zinc-blende-type Al0.75Sc0.25N alloyed with La at a cation fraction of 16.7%, fully relaxed, single Al28Sc12La8N48 SQS by PBEsol (remark: not checked against measurements) => ΔE vs. wurtzite (B4) 77.5 meV per formula unit
zinc-blende-type AlN alloyed with Lu at a cation fraction of 50%, fully relaxed, single Al24Lu24N48 SQS by r2SCAN (remark: not checked against measurements) => ΔE vs. wurtzite (B4) 142.5 meV per formula unit
rock salt GaN, at zero stress by HSE06 on r²SCAN+rVV10 geometries (remark: the same calculation in r2SCAN+rVV10 missed its lab check) => ΔE vs. wurtzite (B4) 955.1 meV per formula unit
h-BN-like Al0.75Sc0.25N with 8.33% La substitution on the cation sublattice, layers constrained to be planar, fully relaxed, single Al32Sc12La4N48 SQS by HSE06 on r²SCAN+rVV10 geometries (remark: not checked against measurements) => ΔE vs. wurtzite (B4) 175.3 meV per formula unit
zinc-blende-type Al0.67Sc0.33N alloyed with Y at a cation fraction of 8.33%, fully relaxed, single Al28Sc16Y4N48 SQS by LDA (remark: not checked against measurements) => ΔE vs. wurtzite (B4) 133.8 meV per formula unit
cubic rocksalt (B1) GaN with 25% dysprosium substitution on the cation sublattice, fully relaxed, single Ga36Dy12N48 SQS by r²SCAN+rVV10 (remark: this method missed its lab check) => ΔE vs. wurtzite (B4) 536.8 meV per formula unit
zinc blende Ga0.75Sc0.25N with compensating vacancies on 2.08% of the cation sites and compensating vacancies on 2.08% of the N sites, stress-free, one quasi-random Ga35Sc12N47 cell by HSE06 on r²SCAN+rVV10 geometries (remark: not checked against measurements) => ΔE vs. wurtzite (B4) 68.8 meV per formula unit
cubic rocksalt (B1) AlN with 41.7% scandium substitution on the cation sublattice, fully relaxed, single Al28Sc20N48 SQS by PBEsol (remark: the same calculation in r2SCAN+rVV10 missed its lab check) => ΔE vs. wurtzite (B4) 7.6 meV per formula unit